First-principles data

Task: estimate the HSEsol result for a neutral vacancy on the O sublattice (next to 1 V and 2 W) in W2TiVO8 [Pmm2, #25] (calculated in a cell of 24 atoms).
Answer: total spin moment m_s of the cell 6 μ_B and largest local magnetic moment (spin contribution) 1.498 μ_B

Q: What does MS2 give for Ca at the Y position in Y2WO6 [P4_2/mnm, #136] (1 out of 8) (remark: doubtful: the k-mesh, or the interpolation on it, may be too coarse)?
A: The total spin moment m_s of the cell is 0.922 μ_B and the largest local magnetic moment (spin contribution) is 0.064 μ_B.

Task: estimate the TASK result for neutral antisite Tl on the Ta sublattice in Fr2TlTaO4 [Imm2, #44] (calculated in a cell of 32 atoms).
Answer: total spin moment m_s of the cell 2 μ_B and largest local magnetic moment (spin contribution) 0.457 μ_B

Task: estimate the N12 result for a neutral native O interstitial in FeAg2CuO4 [P2/m, #10] (calculated in a cell of 32 atoms) (remark: doubtful: the moment doesn't fit the electron count, so bands are partly filled on this k-mesh).
Answer: total spin moment m_s of the cell 8.521 μ_B and largest local magnetic moment (spin contribution) 3.655 μ_B

Task: estimate the DFT-PBEsol result for a neutral Te-on-Pb antisite (site 7 of 7) in Pb7S5SeTe [Imm2] (28-atom cell) (remark: doubtful).
Answer: total spin moment m_s of the cell 0.137 μ_B and largest local magnetic moment (spin contribution) 0.037 μ_B

Task: estimate the DFT-PBEsol result for Dy substituting for Sc in Sc2Ni2O7 [Fd-3m] (1 in 8) (remark: doubtful).
Answer: total spin moment m_s of the cell 5.224 μ_B and largest local magnetic moment (spin contribution) 4.978 μ_B

Task: estimate the DFT-PBEsol result for Li at the vanadium position in α-V2O5 [Pmmn, #59] (1 out of 8).
Answer: total spin moment m_s of the cell 2 μ_B and largest local magnetic moment (spin contribution) 0.680 μ_B

Q: What does BEEF-vdW give for Hg at the Na position (7-fold site) in cryolite-type Na3VF6 (doped with 16.7% mercury)?
A: The total spin moment m_s of the cell is 3 μ_B and the largest local magnetic moment (spin contribution) is 1.468 μ_B.

Q: What does DFT (r2SCAN) give for a neutral vacancy on the La sublattice (site 1 of 2) in La2Y3LuO9 [P3m1, #156] (calculated in a cell of 45 atoms)?
A: The total spin moment m_s of the cell is 3 μ_B and the largest local magnetic moment (spin contribution) is 0.425 μ_B.

Q: What does DFT (r2SCAN) give for Ga at the C position in Cs2MgFeC6N6 [Fm-3m, #225] (1 out of 12)?
A: The total spin moment m_s of the cell is 1 μ_B and the largest local magnetic moment (spin contribution) is 0.605 μ_B.

Task: estimate the DFT (r2SCAN) result for Cs substituting for Ba in Ba2LaTaO6 [R-3] (25% Cs).
Answer: total spin moment m_s of the cell 1 μ_B and largest local magnetic moment (spin contribution) 0.141 μ_B

Q: What does SOGGA give for a substitutional Ga impurity in hcp Co (1 out of 36) (remark: doubtful)?
A: The total spin moment m_s of the cell is 55.12 μ_B.

Q: What does DFT (r2SCAN) give for a neutral native N interstitial in NaBa4B3N6 [Im-3m, #229] (calculated in a cell of 28 atoms)?
A: The total spin moment m_s of the cell is 1 μ_B and the largest local magnetic moment (spin contribution) is 0.290 μ_B.

Q: What does DFT (r2SCAN) give for Zn at the Ge position in orthorhombic MgGeN2 (1 out of 8)?
A: The total spin moment m_s of the cell is 2 μ_B and the largest local magnetic moment (spin contribution) is 0.407 μ_B.

Q: What does DFT-PBEsol give for a neutral vacancy on the I sublattice (5-fold site) in Li2MgI4 [Cmmm, #65] (calculated in a cell of 42 atoms)?
A: The total spin moment m_s of the cell is 1 μ_B and the largest local magnetic moment (spin contribution) is 0.199 μ_B.

Task: estimate the DFT (r2SCAN) result for Cd substituting for Tl (site 1 of 2) in Tl6SBr4 [P4/mnc] (1 in 24).
Answer: total spin moment m_s of the cell 1 μ_B and largest local magnetic moment (spin contribution) 0.234 μ_B

Task: estimate the BEEF-vdW result for a neutral vacancy on the S sublattice (site 2 of 3) in Mo3S3Se2Te [P3m1, #156] (calculated in a cell of 36 atoms) (remark: doubtful).
Answer: total spin moment m_s of the cell 0.249 μ_B and largest local magnetic moment (spin contribution) 0.082 μ_B

Task: estimate the DFT-PBEsol result for As at the Se position (site 1 of 3) in Be2ZnSe3 [Cc, #9] (1 out of 18) (remark: doubtful).
Answer: total spin moment m_s of the cell 0.446 μ_B and largest local magnetic moment (spin contribution) 0.091 μ_B

Q: What does DFT (r2SCAN) give for N at the O position (site 5 of 6) in Sr4Hf3TiO12 [P-1, #2] (1 out of 24)?
A: The total spin moment m_s of the cell is 1 μ_B and the largest local magnetic moment (spin contribution) is 0.537 μ_B.

Q: What does TPSS give for As at the Se position in Cd4SSeTe2 [I-42m, #121] (1 out of 4)?
A: The total spin moment m_s of the cell is 0.975 μ_B and the largest local magnetic moment (spin contribution) is 0.224 μ_B.

Task: estimate the r2SCAN+rVV10 result for neutral antisite Co on the P sublattice in CoP2O7 [C2, #5] (calculated in a cell of 30 atoms).
Answer: total spin moment m_s of the cell 9 μ_B and largest local magnetic moment (spin contribution) 2.433 μ_B

Q: What does DFT-PBEsol give for P at the Ni position in Ni2SiO4 spinel (1 out of 8)?
A: The total spin moment m_s of the cell is 13 μ_B and the largest local magnetic moment (spin contribution) is 1.593 μ_B.

Task: estimate the DFT (LDA) result for a neutral vacancy on the Sb sublattice (site 6 of 6) in InAl5Sb6 [Pm, #6] (calculated in a cell of 48 atoms) (remark: doubtful).
Answer: total spin moment m_s of the cell 0.238 μ_B and largest local magnetic moment (spin contribution) 0.061 μ_B

Q: What does rSCAN give for a neutral vacancy on the H sublattice in Sc2CrH6 [Fm-3m, #225] (calculated in a cell of 36 atoms)?
A: The total spin moment m_s of the cell is 1 μ_B and the largest local magnetic moment (spin contribution) is 0.236 μ_B.